Formula & Case & Method & Remark & Result \\
\hline
single Cl-for-Al substitution 2.1 Å under the mixed Al–Co termination of CoAl(110) & - & rev-vdW-DF2 & - & height of Cl above the clean surface's top atoms -1.66 Å; displacement of Cl from the lattice site 0.55 Å; distance from Cl to the nearest Co 2.10 Å; Bader charge of Cl -0.61 e; largest displacement of a host atom 0.36 Å \\
substitutional Cl at a site 2.5 Å below the Mo(111) surface & - & rev-vdW-DF2 & - & height of Cl above the clean surface's top atoms -2.44 Å; displacement of Cl from the lattice site 0.44 Å; distance from Cl to the nearest Mo 2.33 Å; Bader charge of Cl -0.74 e; largest displacement of a host atom 0.15 Å \\
one chlorine atom incorporated substitutionally on the silicon sublattice of tetragonal MoSi$_{2}$ at 2.3 Å below the Mo/Si-terminated (110) surface & - & rev-vdW-DF2 & - & height of Cl above the clean surface's top atoms -2.13 Å; displacement of Cl from the lattice site 0.13 Å; distance from Cl to the nearest Mo 2.36 Å; distance from Cl to the nearest Si 2.74 Å; Bader charge of Cl -0.66 e; largest displacement of a host atom 0.36 Å \\
one chlorine atom incorporated on the niobium sublattice of NbSi$_{2}$ at 3.3 Å below the silicon-terminated (10$\bar{1}$2) face & Cl displaced from the lattice site after relaxation & rev-vdW-DF2 & a host atom moved far off its site; metastable, as a structure with a displaced host atom lies lower & height of Cl above the clean surface's top atoms -2.54 Å; displacement of Cl from the lattice site 1.17 Å; distance from Cl to the nearest Si 2.40 Å; distance from Cl to the nearest Nb 2.56 Å; Bader charge of Cl -0.74 e; largest displacement of a host atom 1.39 Å \\